[r2SCAN+rVV10] NaNi2TeO6 in Ama2, orthorhombic: net magnetic moment = 0.00 μB per atom
[r2SCANh] Nowotny–Juza lithium zinc nitride: net magnetic moment = 0.00 μB per atom
[optB86b-vdW] LiBiPoI2 in P63mc: net magnetic moment = 0.00 μB per atom
[r2SCAN+rVV10] La2InSe4Br in C2/m, monoclinic: net magnetic moment = 0.00 μB per atom
[r2SCAN+rVV10] CaAlC3 in P6/mmm, hexagonal: net magnetic moment = 0.00 μB per atom
[r2SCAN+rVV10] BaSiOS2 in P212121: net magnetic moment = 0.00 μB per atom
[r2SCAN+rVV10] La2SnS5 in Pbam, orthorhombic: net magnetic moment = 0.00 μB per atom
[DFT-r2SCAN] PbOs2O6 in Amm2, orthorhombic: net magnetic moment = 0.00 μB per atom